Computed values

BiZrO4(001) in #2, outermost layer O, subsurface BiO, from the bulk band edges
functional: DFT (r2SCAN)
electron affinity: 4.73 eV

CaBiCuSe3(100) in #11, outermost layer Cu, subsurface Se, from the bulk band edges
functional: r2SCAN+rVV10
electron affinity: 3.43 eV

BaP8(100) in #2, outermost layer P, subsurface P, from the bulk band edges
functional: DFT (r2SCAN)
electron affinity: 3.66 eV

Mg4W2O9(100) in #15, outermost layer Mg2O, subsurface 2 O and W2O2, from the bulk band edges
functional: hybrid DFT (HSE06)
electron affinity: 1.57 eV

titanium(IV) oxide-II(010), outermost layer 2 O, subsurface Ti, from the bulk band edges
functional: hybrid DFT (HSE06)
electron affinity: 3.96 eV
lab value: TiO2 (rutile, P42/mnm): electron affinity 4 eV

Mg6HfS8(210) in #225, outermost layer HfS2 (out of Mg2HfS4), subsurface Mg4S4, from the bulk band edges
functional: hybrid DFT (HSE06)
electron affinity: 3.04 eV

BaNb2O3(PO4)2 in R-3c, (0001) surface, ending in half a plane of Ba over O, from the bulk band edges
functional: hybrid DFT (HSE06)
electron affinity: 2.03 eV

Mg2CdSeS2(110) in #36, outermost layer MgS, subsurface CdSe, from the bulk band edges
functional: r2SCAN+rVV10
electron affinity: 3.81 eV

BaP2O6 in P212121, (010) surface, ending in O over P and 2 O, from the bulk band edges
functional: hybrid DFT (HSE06)
electron affinity: 2.50 eV

C14H12CdN8S2 in P-1, (011) surface, ending in H (out of HN) over H (out of CH), H, C (out of CS) and H, from the bulk band edges
functional: r2SCAN+rVV10
electron affinity: 3.68 eV

Sr2RhF7(102) in #14, outermost layer F, subsurface 4 F and SrRh, from the bulk band edges
functional: DFT (r2SCAN)
electron affinity: 4.25 eV

BiI3-type iron trichloride(10-17), outermost layer Cl, subsurface Cl and Fe, from the bulk band edges
functional: r2SCAN+U+rVV10
electron affinity: 5.90 eV

wurtzite-stannite Cu2MgSiSe4(110), outermost layer MgSe, subsurface CuSe, from the bulk band edges
functional: DFT (r2SCAN)
electron affinity: 3.64 eV

TbFe3(BO3)4 (terbium ferroborate) in #155, (01-12) surface plane, outermost layer O, subsurface TbBO (out of TbFeB2O2) and O, from the bulk band edges
functional: r2SCAN+U
remark: 4f levels left out
electron affinity: 4.31 eV

Cd4Te2SeS(110) in #121, outermost layer Cd2Te2, subsurface Cd2SeS, from the bulk band edges
functional: r2SCAN+rVV10
electron affinity: 4.87 eV

Ba4TiRu3O12(01-12) in #166, outermost layer BaO, subsurface BaO2, from the bulk band edges
functional: DFT (r2SCAN)
electron affinity: 2.54 eV